{"formula": "YAlO3", "sg": "Pnma", "case": "hydrogen in an interstitial position (H_i)", "xc": "DFT-r2SCAN", "binding energy of an extra hydrogen atom to the host lattice [eV]": -3.48, "effective volume of one added hydrogen atom [Å³]": 3.4, "difference in total cell magnetic moment (with minus without one interstitial H atom) [μB]": 1}
{"formula": "CoNiBeSi", "sg": "F-43m", "case": "hydrogen in an interstitial position (H_i)", "xc": "DFT-r2SCAN", "binding energy of an extra hydrogen atom to the host lattice [eV]": -1.58, "effective volume of one added hydrogen atom [Å³]": 3.9, "difference in total cell magnetic moment (with minus without one interstitial H atom) [μB]": -0.08}
{"formula": "Mg11Zn4TiS16", "sg": "I-42m", "case": "interstitial H", "xc": "DFT-r2SCAN", "binding energy of an extra hydrogen atom to the host lattice [eV]": 0.07, "effective volume of one added hydrogen atom [Å³]": -3.4, "difference in total cell magnetic moment (with minus without one interstitial H atom) [μB]": -1}
{"formula": "Lu4Co7Ga", "sg": "P-3m1", "case": "hydrogen in an interstitial position (H_i)", "xc": "DFT-r2SCAN", "binding energy of an extra hydrogen atom to the host lattice [eV]": 0.18, "effective volume of one added hydrogen atom [Å³]": 2.9, "difference in total cell magnetic moment (with minus without one interstitial H atom) [μB]": -0.23, "loss of net moment upon insertion of a single hydrogen atom [μB]": 0.23}
{"formula": "ErScNi", "sg": "Pm", "case": "interstitial H", "xc": "DFT-r2SCAN", "remark": "4f moments left out", "binding energy of an extra hydrogen atom to the host lattice [eV]": 0.90, "effective volume of one added hydrogen atom [Å³]": 1.4, "difference in total cell magnetic moment (with minus without one interstitial H atom) [μB]": 0.00}
{"formula": "L10 NiPt", "sg": "P4/mmm", "case": "interstitial H", "xc": "DFT-r2SCAN", "binding energy of an extra hydrogen atom to the host lattice [eV]": -0.34, "effective volume of one added hydrogen atom [Å³]": 5.4, "difference in total cell magnetic moment (with minus without one interstitial H atom) [μB]": -0.25, "loss of net moment upon insertion of a single hydrogen atom [μB]": 0.25}
{"formula": "LaNi4Cd", "sg": "F-43m", "case": "hydrogen in an interstitial position (H_i)", "xc": "DFT-r2SCAN", "binding energy of an extra hydrogen atom to the host lattice [eV]": 0.47, "effective volume of one added hydrogen atom [Å³]": 3.7, "difference in total cell magnetic moment (with minus without one interstitial H atom) [μB]": -0.67}
{"formula": "Au4In7Bi", "sg": "P-43m", "case": "hydrogen in an interstitial position (H_i)", "xc": "DFT-r2SCAN", "binding energy of an extra hydrogen atom to the host lattice [eV]": -0.96, "effective volume of one added hydrogen atom [Å³]": 11.4, "difference in total cell magnetic moment (with minus without one interstitial H atom) [μB]": 0.00}
{"formula": "LaMn2SiN", "sg": "Cmcm", "case": "interstitial H", "xc": "DFT-r2SCAN", "binding energy of an extra hydrogen atom to the host lattice [eV]": -0.47, "effective volume of one added hydrogen atom [Å³]": 1.0, "difference in total cell magnetic moment (with minus without one interstitial H atom) [μB]": 1}
{"formula": "RhRu3Te8", "sg": "R-3", "case": "hydrogen in an interstitial position (H_i)", "xc": "DFT-r2SCAN", "binding energy of an extra hydrogen atom to the host lattice [eV]": -0.94, "effective volume of one added hydrogen atom [Å³]": 4.1, "difference in total cell magnetic moment (with minus without one interstitial H atom) [μB]": 0.00}
{"formula": "Pt4Zn3Ge4", "sg": "R-3m", "case": "interstitial H", "xc": "DFT-r2SCAN", "remark": "in a cell of 33 atoms", "binding energy of an extra hydrogen atom to the host lattice [eV]": -0.61, "effective volume of one added hydrogen atom [Å³]": 4.1}
{"formula": "TiTa4C5", "sg": "R-3m", "case": "interstitial H", "xc": "DFT-r2SCAN", "binding energy of an extra hydrogen atom to the host lattice [eV]": -1.30, "effective volume of one added hydrogen atom [Å³]": 2.6, "difference in total cell magnetic moment (with minus without one interstitial H atom) [μB]": 0.00}
{"formula": "CaPd9Hg2", "sg": "I4/mmm", "case": "hydrogen in an interstitial position (H_i)", "xc": "DFT-r2SCAN", "binding energy of an extra hydrogen atom to the host lattice [eV]": 0.55, "effective volume of one added hydrogen atom [Å³]": 2.4, "difference in total cell magnetic moment (with minus without one interstitial H atom) [μB]": 0.00}
{"formula": "MgHfPt2Sb2", "sg": "P-4m2", "case": "interstitial H", "xc": "r²SCAN+rVV10", "binding energy of an extra hydrogen atom to the host lattice [eV]": -1.23, "effective volume of one added hydrogen atom [Å³]": 1.6, "difference in total cell magnetic moment (with minus without one interstitial H atom) [μB]": 0.00}
{"formula": "D019 YAl3", "sg": "P63/mmc", "case": "interstitial H", "xc": "DFT-r2SCAN", "binding energy of an extra hydrogen atom to the host lattice [eV]": -0.19, "effective volume of one added hydrogen atom [Å³]": 1.7, "difference in total cell magnetic moment (with minus without one interstitial H atom) [μB]": 0.00}
{"formula": "perovskite LaVO3", "sg": "Pnma", "case": "hydrogen in an interstitial position (H_i)", "xc": "r²SCAN+U", "binding energy of an extra hydrogen atom to the host lattice [eV]": -1.60, "effective volume of one added hydrogen atom [Å³]": 8.0, "difference in total cell magnetic moment (with minus without one interstitial H atom) [μB]": 1}
{"formula": "Sc6Ni16Si7", "sg": "Fm-3m", "case": "interstitial H", "xc": "DFT-r2SCAN", "binding energy of an extra hydrogen atom to the host lattice [eV]": 1.18, "effective volume of one added hydrogen atom [Å³]": -2.3, "difference in total cell magnetic moment (with minus without one interstitial H atom) [μB]": -0.94}
{"formula": "MgPd2As", "sg": "Pnma", "case": "hydrogen in an interstitial position (H_i)", "xc": "DFT-r2SCAN", "binding energy of an extra hydrogen atom to the host lattice [eV]": -0.14, "effective volume of one added hydrogen atom [Å³]": 2.5, "difference in total cell magnetic moment (with minus without one interstitial H atom) [μB]": 0.00}
{"formula": "MnTi3N4", "sg": "Pm-3m", "case": "hydrogen in an interstitial position (H_i)", "xc": "DFT-r2SCAN", "binding energy of an extra hydrogen atom to the host lattice [eV]": -2.14, "effective volume of one added hydrogen atom [Å³]": 4.6, "difference in total cell magnetic moment (with minus without one interstitial H atom) [μB]": 0.05}
{"formula": "La2InAlO6", "sg": "P21/c", "case": "hydrogen in an interstitial position (H_i)", "xc": "DFT-r2SCAN", "binding energy of an extra hydrogen atom to the host lattice [eV]": -3.07, "effective volume of one added hydrogen atom [Å³]": 3.5}
{"formula": "TbNiB", "sg": "P4/nmm", "case": "hydrogen in an interstitial position (H_i)", "xc": "DFT-r2SCAN", "remark": "in a cell of 12 atoms", "binding energy of an extra hydrogen atom to the host lattice [eV]": 0.89, "effective volume of one added hydrogen atom [Å³]": -2.5}
{"formula": "Pb3Bi4Te6", "sg": "R-3m", "case": "hydrogen in an interstitial position (H_i)", "xc": "r²SCAN+rVV10", "binding energy of an extra hydrogen atom to the host lattice [eV]": -1.05, "effective volume of one added hydrogen atom [Å³]": 16.0, "difference in total cell magnetic moment (with minus without one interstitial H atom) [μB]": 0.00}
{"formula": "W2B", "sg": "Fddd", "case": "hydrogen in an interstitial position (H_i)", "xc": "DFT-r2SCAN", "binding energy of an extra hydrogen atom to the host lattice [eV]": -0.81, "effective volume of one added hydrogen atom [Å³]": 2.6, "difference in total cell magnetic moment (with minus without one interstitial H atom) [μB]": 0.00}
{"formula": "Co2Ni3", "sg": "P4132", "case": "hydrogen in an interstitial position (H_i)", "xc": "DFT-r2SCAN", "binding energy of an extra hydrogen atom to the host lattice [eV]": -0.19, "effective volume of one added hydrogen atom [Å³]": 1.2, "difference in total cell magnetic moment (with minus without one interstitial H atom) [μB]": -0.57, "loss of net moment upon insertion of a single hydrogen atom [μB]": 0.57}